Simulation summary

crystal	symmetry	functional	ΔHf [eV/atom]
InGa₃O₆ (indium gallium oxide)	Cm	DFT-r2SCAN	-1.93
NbPtGe (niobium platinum germanide)	Pnma	DFT-PBEsol	-0.59
BiTiNbO6	Pna21	r²SCAN+U	-2.69
NbRhSi (niobium rhodium silicide)	Pnma	DFT-r2SCAN	-0.93